Formula & Symmetry & Case & Theory & Remark & Result & expt. \\
\hline
LiCuMn$_{4}$S$_{8}$ & F-43m & in the LiCuTi$_{4}$S$_{8}$ lattice & r2SCAN & - & net magnetization 1.00 Bohr magnetons per atom & - \\
Ta$_{3}$SbS$_{10}$ & Pm & - & PBE & doubtful: the gap is so narrow that the bands may be inverted & effective mass of electrons 1.20 m0 & - \\
Ga$_{2}$NSb & P3m1 & - & WC & - & calculated E$_{g}$ 0.00 eV & - \\
Ag$_{3}$NbS$_{2}$Te$_{2}$ & Cmm2 & - & PBEsol & - & cell volume per atom 26.2 A^3/atom & - \\
ordered Si$_{0.5}$Ge$_{0.5}$ & Cm & - & PBEsol & - & cell volume per atom 21.3 A^3/atom & - \\
ordered Hf$_{0.5}$Zr$_{0.5}$O$_{2}$ & I-4m2 & - & PBEsol & - & cell volume per atom 14.0 A^3/atom & - \\
AgInSn$_{2}$ & P-3m1 & - & WC & - & formation energy 0.05 eV/atom & - \\
Sr2ZrPbO6 & Fm-3m & - & PBE & - & effective mass of electrons 0.38 m0 & - \\
delta-vanadium nitride & - & - & PW91 & - & formation energy -1.01 eV/atom & formation enthalpy = -217.2 kJ/mol (298 K) \\
Ni$_{9}$Pt$_{2}$Pd & P4/mmm & - & PBE & - & cell volume per atom 12.2 A^3/atom & - \\
Nb$_{2}$MoO$_{6}$ & P4$_{2}$/mnm & -0.75% [001] uniaxial strain & r2SCAN & - & calculated E$_{g}$ 0.00 eV & - \\
CoNi$_{3}$Si$_{4}$ & Pm & at 8 GPa & PBE & - & cell volume per atom 11.6 A^3/atom & - \\
TiReTe$_{4}$ & P-6m2 & - & PBE & doubtful: it includes the strain energy of another functional's geometry & formation energy -0.18 eV/atom & - \\
CaPbZr$_{2}$O$_{6}$ & Pmm2 & - & BLYP & doubtful: it includes the strain energy of another functional's geometry & formation energy -2.94 eV/atom & - \\
TaCrN2 & Imm2 & - & PBE & - & near-Fermi-level density of states (DOS, window half-width ≈ 0.2 eV) 0.564 states/eV per atom; average v$_{F}$ 2.607 10⁵ m/s & - \\
NbV$_{2}$MoSe$_{6}$ & R3 & - & optB86b-vdW & - & calculated E$_{g}$ 0.00 eV & - \\